formula, case, functional, remark, Bader charge of Cl (ground state) [e], "Bader charge of Cl (with the core hole, counting its charge) [e]", adsorbate's gain of Bader electrons with the core hole (which overstates the charge transfer)
amorphous SiO2 with 2.1 OSiMe3 and 2.1 OH per nm², "Cl atom (bonded to Hf; Cl-Hf 2.34 Å; one of 2 alike) of intact adsorbed HfCl4, coverage 0.69 per nm²", r2SCAN on r2SCAN+rVV10 geometries, "one small patch, and a learned potential made the glass; the surface is metastable, as it has a lower form", -0.62, 0.08, 0.11